DFT results

compound	system	theory	highest spin magnetic moment among all atomic sites [μ_B]
trirutile CoTa₂O₆	+1.5% strain applied along the [100] axis	SCAN	2.678